Computed values

La$_{2}$AsN (space group P4/mmm, No. 123); DFT (r2SCAN); ΔH$_{mix}$ relative to LaN (Fm$\bar{3}$m) and LaAs (Fm$\bar{3}$m) 393.0 meV atom⁻¹